crystal & space group & case & functional & remark & A$_{iso}$(¹⁸³W) [MHz] \\
\hline
InGaZnO$_4$ & P2/m, no. 10 & ($\mathrm{W_{In}}$ + $\mathrm{V_{Zn}}$) complex, Ga and Zn ordered in rows, charge +2, spin 1/2, on the In site with 6 O at a mean 2.19 Å, about C1 symmetry, nucleus: W with 7 O at 1.80 to 2.38 Å, part of the defect, 4.26 Å from the atom with the most spin & hybrid DFT (HSE06) & transition-metal guests' couplings missed their lab check; not fully relaxed; the PAW potential made test molecules' isotropic parts too large; the isotropic part lacks core polarization; in a test radical the isotropic part was over 25% off the all-electron value & -0.09 \\